Computed values

When amorphous Si40Ge7Te53 is calculated with DFT (r2SCAN) (remark: a learned potential made the glass), the static relative permittivity is 11.583. We ran r2SCAN+rVV10 on amorphous 38.9Al2O3–31.9SiO2–29.2CaO (mol%) (remark: a learned potential made the glass; this method failed its lab check; its conductivities tend to be low) and found that its harmonic (Allen-Feldman) thermal conductivity at 100 K is 0.482 W/mK, its harmonic (Allen-Feldman) thermal conductivity at 150 K is 0.697 W/mK, its harmonic (Allen-Feldman) thermal conductivity at 200 K is 0.848 W/mK, its harmonic (Allen-Feldman) thermal conductivity at 250 K is 0.955 W/mK, its harmonic (Allen-Feldman) thermal conductivity at 400 K is 1.13 W/mK and its harmonic (Allen-Feldman) thermal conductivity at 500 K is 1.19 W/mK. We ran r2SCAN with HSE06's shift on amorphous 53SiO2–31ZnO–16ZrO2 (mol%) (remark: a learned potential made the glass) and found that its calculated E_Tauc is 5.336 eV and its index of refraction at 633 nm is 1.704. We ran r2SCAN+rVV10 on amorphous B51Si49 oxide (remark: a learned potential made the glass) and found that its longitudinal sound velocity vl is 4.75 km/s and its shear-wave velocity VS is 2.73 km/s. When amorphous In6Ge5Se89 is calculated with r2SCAN+rVV10 (remark: a learned potential made the glass; this method failed its lab check; its conductivities tend to be low), the harmonic (Allen-Feldman) thermal conductivity at 100 K is 0.125 W/mK, the harmonic (Allen-Feldman) thermal conductivity at 150 K is 0.130 W/mK, the harmonic (Allen-Feldman) thermal conductivity at 200 K is 0.133 W/mK, the harmonic (Allen-Feldman) thermal conductivity at 250 K is 0.134 W/mK, the harmonic (Allen-Feldman) thermal conductivity at 400 K is 0.135 W/mK and the harmonic (Allen-Feldman) thermal conductivity at 500 K is 0.136 W/mK. We ran r2SCAN+rVV10 on amorphous Si64C17N11O8 at 2.235 g/cm³ (remark: a learned potential made the glass; this method failed its lab check; its conductivities tend to be low) and found that its Allen-Feldman thermal conductivity at 300 K is 0.698 W/mK and its thermal diffusivity (300 K) is 0.417 mm²/s. We ran r2SCAN+rVV10 on amorphous C58H28Si14 at 1.901 g/cm³ (remark: a learned potential made the glass) and found that its harmonic lattice specific heat CV at 100 K is 0.231 J/(g K), its harmonic lattice specific heat CV at 150 K is 0.406 J/(g K), its harmonic lattice specific heat CV at 200 K is 0.578 J/(g K), its harmonic lattice specific heat CV at 250 K is 0.741 J/(g K), its harmonic lattice specific heat CV at 300 K is 0.892 J/(g K) and its harmonic lattice specific heat CV at 400 K is 1.15 J/(g K). When amorphous 55Nb2O5–45TeO2 (mol%) is calculated with r2SCAN+rVV10 (remark: a learned potential made the glass), the ion-clamped dielectric constant is 4.52 and the static relative permittivity is 27.1. We ran r2SCAN with HSE06's shift on amorphous Ge39Te40Se21 (remark: a learned potential made the glass) and found that its index of refraction at 1550 nm is 4.079. We ran DFT (r2SCAN) on amorphous W78Al22 (remark: a learned potential made the glass; some cells are partly ordered) and found that its 300 K resistivity by the Kubo-Greenwood (KG) method is 172 μΩ·cm. When amorphous Ge43Se36Te21 is calculated with r2SCAN+rVV10 (remark: a learned potential made the glass), the mean Born charge of Ge is 2.29 e, the mean Born charge of Se is -1.92 e and the mean Born charge of Te is -1.39 e. We ran r2SCAN+rVV10 on amorphous 66SnO2–25MgO–9SiO2 (mol%) (remark: a learned potential made the glass; this method failed its lab check; its conductivities tend to be low) and found that its Allen-Feldman thermal conductivity at 300 K is 0.807 W/mK and its thermal diffusivity (300 K) is 0.330 mm²/s.